{"formula": "diplatinum silicide", "sg": "I4/mmm", "case": "(001) surface, outer planes as cut: Si/Pt2/Si/Pt2 at depths of 0.0/1.5/3.0/4.5 Å, axes: 4.0 × 4.0 × 6.0 Å", "xc": "optB88-vdW//rev-vdW-DF2", "remark": "not checked against measurements", "E_surf (at mid-range chemical potentials) [J m-2]": 1.7}
{"formula": "wurtzite-structure GaN with 4.17% of its cation sites occupied by Dy", "case": "no applied stress, one SQS realization with cell contents Ga₄₆Dy₂N₄₈", "xc": "DFT-PBEsol", "remark": "not checked against measurements", "clamped static relative permittivity perpendicular to the c axis": 10.40, "clamped static relative permittivity along the c axis": 11.57}
{"formula": "ordered Hf₀.₅Zr₀.₅O₂", "sg": "Pc", "case": "interstitial Ag (Agᵢ), ordered alloy, lowest-energy configuration along the migration path", "xc": "hybrid DFT (HSE06)", "remark": "a rival form or path lies close; not checked against measurements", "relaxation volume (charge state +1, electron reservoir at the VBM) [Å^3]": 17.7, "trace of the relaxation volume tensor for q = +1, EF at the CBM [Å^3]": 19.4}
{"formula": "splitting of chemisorbed SiClI into adsorbed SiCl and an iodine adatom on Si-terminated CoSi₂(111)", "xc": "rev-vdW-DF2", "remark": "this method missed its lab check; the saddle has no imaginary mode on a rigid slab", "Ea from the adsorbed reactant [eV]": 0.24}
{"formula": "cleavage of the ZrCl–Br bond in gas-phase ZrClBr", "xc": "r2SCAN-D4//ωB97X-D3(BJ)", "remark": "not checked against measurements; a ground state's spin is unsure", "energy required to break the bond at T = 0 K [eV]": 4.65}
{"formula": "Ni(tmeda)Cl2 adsorbed on Ni/Si-terminated NiSi(111) precovered with 2.6 H per nm²", "case": "1.54 nm² cell, tmeda: tetramethylethylenediamine", "xc": "r2SCAN+rVV10//rev-vdW-DF2", "remark": "the same calculation in rev-vdW-DF2 missed its lab check on clean surfaces; an adsorbed state may be short-lived; it may split as it lands; may be bound too weakly, as this method favours another spin; it binds differently on the clean surface", "change in adsorption energy relative to the clean surface (positive = weaker binding) [eV]": 0.45}
{"formula": "monoclinic zirconia", "case": "defect pair of interstitial F and interstitial H (Fᵢ–Hᵢ), ground-state configuration in each charge state", "xc": "hybrid DFT (HSE06)", "remark": "not checked against measurements", "defect relaxation volume for q = 0 [Å^3]": 3.8, "rate of change of formation energy with (001) in-plane biaxial tensile strain at charge 0 [meV/%]": 1, "dE_f/dε (uniaxial stress ∥ [100], tensile ε > 0, q = 0) [meV/%]": 26}
{"formula": "a single Rh adatom on Rh(111) with Bi in a quarter of its top layer", "xc": "DFT-PBEsol", "remark": "not checked against measurements; the added element's arrangement is assumed", "activation energy for adatom hopping along the easiest direction [eV]": 0.596, "exchange diffusion barrier with a surface atom [eV]": 0.737}
{"formula": "gas-phase reaction Ta(NEtMe)5 + HF → TaF(NEtMe)4 + HNEtMe", "xc": "ωB97M-V//PBE0-D3(BJ)", "remark": "not checked against measurements; the reactants first form a complex; the barrier from the reactants' complex may be much higher", "enthalpy of activation, ΔH‡, at T = 298 K for a single step, with separated reactants as the zero of enthalpy [kJ mol⁻¹]": -21.0, "apparent Gibbs free energy barrier of the single step at 298 K and 1 bar, relative to infinitely separated reactants [kJ mol⁻¹]": 30, "apparent Gibbs free energy barrier of the single step at 500 K and 1 bar, relative to infinitely separated reactants [kJ mol⁻¹]": 64, "apparent Gibbs free energy barrier of the single step at 700 K and 1 bar, relative to infinitely separated reactants [kJ mol⁻¹]": 98}
{"formula": "B2 NiAl", "sg": "Pm-3m", "case": "Hf on Al's site", "xc": "DFT-PBEsol", "remark": "not checked against measurements", "ΔEf at a hydrostatic volume change ΔV/V0 = -1.5% [meV]": 146, "ΔEf at a hydrostatic volume change ΔV/V0 = +1.5% [meV]": -139, "E_f(ε) − E_f(0) for biaxial strain ε = -2% in the (001) plane [meV]": 155, "E_f(ε) − E_f(0) for biaxial strain ε = +2% in the (001) plane [meV]": -104, "change in defect formation energy at -1% strain under uniaxial stress along [100] [meV]": 22, "change in defect formation energy at +1% strain under uniaxial stress along [100] [meV]": -18}
{"formula": "splitting of chemisorbed CH₄ into adsorbed CH₃ and a hydrogen adatom on Si-terminated Mo₅Si₃(110)", "xc": "optB88-vdW//rev-vdW-DF2", "remark": "not checked against measurements", "ΔrE for separately adsorbed species [eV]": -0.22}
{"formula": "F/a-Al₂O₃ at 7.2 F atoms nm⁻²", "case": "surface Al atom (bonded to F and 4 O, and to Cl of the adsorbate; 1.8 Å below the adsorbate-free surface's top heavy atom) beside intact adsorbed HCl, adsorbed at a surface density of 0.90 × 10¹⁴ per cm²", "xc": "r2SCAN+rVV10", "remark": "one small patch, and a learned potential made the glass; the surface is metastable, as it has a lower form; a bond of the surface opens", "Al–F bond length [Å]": 1.81, "length of the shortest aluminum–oxygen bond [Å]": 1.83, "largest bond length d(Al–O) [Å]": 2.09, "Al(surface)-Cl(adsorbate) bond distance [Å]": 2.48}
{"formula": "Ru(CO)₄⁺ + H + 2e⁻ channel in electron ionization of gaseous RuH(CO)₄", "xc": "B2GP-PLYP-D3(BJ)//ωB97X-D3(BJ)", "remark": "not checked against measurements", "Eth (thermochemical, 0 K) [eV]": 9.91}
{"formula": "wurtzite AlN", "sg": "P63mc", "case": "interstitial Fe, charge +1, 3 unpaired electrons", "xc": "DFT-PBEsol", "on-site IFC of Fe (softest axis) [eV/Å²]": 11.4, "intermediate principal on-site spring constant k_mid of iron [eV/Å²]": 17.7, "largest eigenvalue of the on-site force-constant matrix of Fe [eV/Å²]": 17.7}
{"formula": "4H-SiC", "sg": "P63mc", "case": "Cr on Si's site, in its lowest form at each charge", "xc": "hybrid DFT (HSE06)", "remark": "its two charges lie on unlike sites or axes; not checked against measurements", "charge-state transition level (+1/0) referenced to the VBM [eV]": 0.05, "pressure derivative of the (+1/0) level position above the valence-band maximum [meV/GPa]": 12, "pressure coefficient of the depth of the (+1/0) charge transition level below the conduction band edge [meV/GPa]": -9, "observed": "SiC (4H, P63mc): defect level below the conduction band 0.15 eV (for Cr, donor)"}
{"formula": "low quartz (silica)", "case": "defect pair of Ga at the Si position and P at the Si position (Ga_Si–P_Si), -1 charge state, S = 1/2, symmetry close to C1", "xc": "DD-PBE0 on HSE06 geometries", "remark": "this charge is never the stable one", "summed spin population Σρ(Ga) [electrons]": 0.00, "summed spin population Σρ(O) [electrons]": 0.46, "summed spin population Σρ(P) [electrons]": 0.54, "summed spin population Σρ(Si) [electrons]": 0.01}
{"formula": "surface-bound CH₃OH on silicon-terminated TaSi₂(10-12)", "xc": "rev-vdW-DF2", "shortest O-Ta distance (adsorbate O, surface Ta) [Å]": 2.38, "internal C-H bond length of the adsorbate [Å]": 1.10, "internal C-O bond length of the adsorbate [Å]": 1.45, "internal O-H bond length of the adsorbate [Å]": 0.98}
{"formula": "bare RuAl(110)", "case": "surface Ru atom (bonded to H, 6 Al and 4 Ru; 0.1 Å above the adsorbate-free surface's top heavy atom; one of 2 alike) beside adsorbed atomic H, coverage 1.00 per nm²", "xc": "r2SCAN on r2SCAN+rVV10 geometries", "ground-state Bader charge of Ru [e]": -1.59, "Q_Bader of Ru (final state, incl. core-hole charge) [e]": -1.46}
{"formula": "surface-hydroxylated m-HfO₂(-111) (2.3 OH_t and 2.3 OH_br per nm²)", "case": "C atom (in C9H24HfN3; bonded to 3 H and N; one of 3 alike) of the adsorbed product of the step O-H* + Hf(NEtMe)4 → O-Hf(NEtMe)3* + HNEtMe, adsorbed at a surface density of 0.76 × 10¹⁴ per cm²", "xc": "r2SCAN+rVV10", "remark": "the product may have lower forms", "length of the shortest carbon–hydrogen bond [Å]": 1.09, "largest bond length d(C–H) [Å]": 1.10, "C–N bond length [Å]": 1.45, "vertical distance above the highest heavy atom of the adsorbate-free surface [Å]": 4.1}
{"formula": "amorphous InGaZnO₄ with one O atom replaced by F", "case": "on O site, pre-defect bond distances 1.91 Å to Zn and 2.16/2.16/2.29 Å to In", "xc": "DD-PBE0", "remark": "a learned potential made the glass; not checked against measurements; one site in one model", "reaction energy for filling the oxygen vacancy with ½F₂ (charge state 0 → +1, Fermi level at the CBM, negative if favorable) [eV]": -4.06, "reaction energy for filling the oxygen vacancy with ½F₂ (charge state +2 → +1, Fermi level at the CBM, negative if favorable) [eV]": -5.79}
{"formula": "a-In-Ga-O (cation ratio In:Ga = 1:2)", "case": "In atom (neighbours O at 2.01, 2.03, 2.05, 2.27 and 2.31 Å; nearest metal Ga at 3.00 Å; 5.1 Å from the defect) at an O vacancy (charge +1; the missing O was bonded to 3 Ga; nearest metals Ga at 1.8 Å, Ga at 2.0 Å, Ga at 2.2 Å, In at 3.3 Å and Ga at 3.4 Å)", "xc": "HSE06 on r2SCAN geometries", "remark": "not checked against measurements; a learned potential made the glass; this method's Ga and In couplings were 30 to 70% too small in two measured radicals; the isotropic part lacks core polarization; this form is never the stable one in HSE06", "isotropic hyperfine constant A_iso of ¹¹⁵In [MHz]": 40.8, "principal ¹¹⁵In hyperfine coupling constant of least magnitude [MHz]": 38.4, "intermediate-magnitude principal value of the ¹¹⁵In hyperfine tensor [MHz]": 38.7, "largest-magnitude principal value of the ¹¹⁵In hyperfine tensor [MHz]": 45.1}
{"formula": "clean TiN(100)", "case": "C atom (bonded to 3 H and N; one of 2 alike) of intact adsorbed 1,3-dimethylimidazol-2-ylidene, adsorbed at a surface density of 0.86 × 10¹⁴ per cm²", "xc": "r2SCAN ΔSCF on r2SCAN+rVV10 geometries", "remark": "its lab check passed, but had no case like this; the hole is probably overscreened in this small cell", "C 1s binding energy (referenced to the Fermi level, calibrated to one measured line) [eV]": 287.68}
{"formula": "gas-phase ligand exchange between SiH₃N(CH₃)₂ and AlCl₃ to form SiH₂ClN(CH₃)₂ and AlHCl₂", "xc": "ωB97X-D3(BJ)", "distance between the newly bonded Si and Cl atoms in the first product [Å]": 2.07, "Mayer bond index for the Si-Cl bond formed in the first product": 1.11, "Hirshfeld charge q(Si) in the first product [e]": 0.36, "Al-H distance (new bond, second product) [Å]": 1.56, "MBO(Al–H) for the new bond in the second product": 0.96, "net charge on Al in the second product from Hirshfeld population analysis [e]": 0.54}
{"formula": "reaction C₂F₃Br⁺(g) → C₂F₃(g) + Br⁺(g)", "case": "parent molecule: bromotrifluoroethylene", "xc": "ωB97M-V//ωB97X-D3(BJ)", "remark": "not checked against measurements", "D(0 K) [eV]": 5.79}